Simulation summary

| Compound | Space group | System | Theory | Remark | Result |
|---|---|---|---|---|---|
| HfTa₂N₄ | C2/m | (201) face | RPBE | on (201), O next to Hf, H to N and Ta | barrier to splitting adsorbed H2O in RPBE 0.48 eV; transition-state energy for splitting H2O in RPBE -0.01 eV |
| Ti₂Ge | I4/mcm | (101) face | RPBE | on (101), nearest to Ti | barrier to splitting adsorbed H2O in RPBE 0.27 eV; transition-state energy for splitting H2O in RPBE -0.50 eV; energy of H2O's fragments side by side in RPBE -2.23 eV |
| YHf2N3 | P-3m1 | (10-12) surface | RPBE | on (10−12), O next to Y, H to N and Y | barrier to splitting adsorbed H2O in RPBE 0.16 eV; transition-state energy for splitting H2O in RPBE -0.319 eV |
| YZr₃N₄ | Cmmm | (021) face | RPBE | on (021), O next to Y, H to N and Y | barrier to splitting adsorbed H2O in RPBE 0.12 eV; transition-state energy for splitting H2O in RPBE -0.32 eV |
| TaIr₃Al₂ | P4/mmm | (001) face | RPBE | on the second side of (001), O next to Al, H to Al and Ir | barrier to splitting adsorbed H2O in RPBE 0.33 eV; transition-state energy for splitting H2O in RPBE -0.14 eV |